First-principles data

The (11-1) surface of Cu2Al2Te3S (space group C2) (ending in Al over Te, from the bulk band edges) was studied in r²SCAN+rVV10, where its ionisation energy equals 5.0 eV.
The (100) surface plane of CaGe4O9 (space group C2) (O-terminated, with Ge (out of GeO), O (out of GeO) and O beneath) was studied in r²SCAN, where its E_surf equals 1.2 J/m2.
A Ga-on-Sn substitution in stannic sulfide (space group R-3m) (6c site at fractional coordinates (0, 0, 0.44), growth optimized for forming this defect) was studied in r²SCAN+rVV10 with HSE06 band edges, where its E_f(q = +1, EF = E_VBM) equals 1.12 eV, its E_f(q = 0, EF = E_VBM) equals 1.54 eV and its E_f(q = -1, EF = E_VBM) equals 2.24 eV.
Within r²SCAN, a neutral Hf-site vacancy in Ta3HfC4 (space group Pm-3m) (at the Hf-rich extreme) is found to have an unrelaxed formation energy E_f of 6.20 eV and a total moment difference (final − initial) of 0.0 μB.
Within HSE06, the (100) surface of half-Heusler TiCoSb (space group F-43m) (ending in half a plane of Co over TiSb, from the bulk band edges) is found to have an ionisation energy of 4.4 eV.
Within r²SCAN+rVV10, a pair of Al_Cu and Cu_Al antisite defects in chalcopyrite copper aluminium ditelluride (charge: 0) is found to have a formation energy of a close antisite pair of 0.98 eV.
Within r²SCAN+rVV10 with HSE06 band edges, Ga vacancy in CdGaSbSe (space group R3m) (in the growth that favours it most) (remark: further charges may be stable) is found to have an E_f(q = +1, EF = E_VBM) of 2.69 eV, an E_f(q = -2, EF = E_VBM) of 3.13 eV and an E_f(q = -3, EF = E_VBM) of 4.12 eV.
A Nd-on-Sr substitution in ScCuSrSe2S (space group Cmcm) (under the most favorable growth conditions for the defect) was studied in r²SCAN with HSE06 band edges (remark: further charges may be stable), where its defect formation energy E^f for a mid-gap Fermi level equals 0.23 eV.
Within r²SCAN with HSE06 band edges, Pm on Ca's site in CaY2O4 (space group Cmcm) (in the growth that favours it most) (remark: further charges may be stable) is found to have a defect formation energy E^f for a mid-gap Fermi level of -2.37 eV.
Cu2TeCl6 (space group R-3) was studied in HSE06, where its calculated band gap energy Eg of the free-standing monolayer equals 2.66 eV.
A Br-on-O substitution in rutile tin(IV) oxide was studied in HSE06 (remark: further charges may be stable), where its donor ionization energy (+/0) equals 0.03 eV.
A statistically disordered mixed crystal of CuAl0.5In0.5Te2 (space group I-42d) was studied in r²SCAN+rVV10, where its cell volume per atom equals 28 Å³/atom.
A pair made of a Fe-on-Ga substitution and an In-on-Ga substitution in β-gallia (space group C2/m) was studied in PBE0, where its charge-state transition level (+/0) referenced to the VBM equals 1.06 eV and its acceptor ionization energy (0/-) equals 4.15 eV.
The (111) surface plane of Al20Cr2Ca (space group Fd-3m) (terminated by 3 Al, with CrAl3 beneath) was studied in r²SCAN, where its workfunction equals 4.4 eV.
Within r²SCAN with HSE06 band edges, a Li-on-Cd substitution in GaCdAsS (space group R3m) (under the most favorable growth conditions for the defect) (remark: further charges may be stable) is found to have a defect formation energy E^f for a mid-gap Fermi level of 0.48 eV.
The (011) surface plane of cobaltous chromate (space group Cmcm) (terminated by 4 O, with Cr beneath, from the bulk band edges) was studied in r²SCAN+U, where its ionisation energy equals 7.6 eV.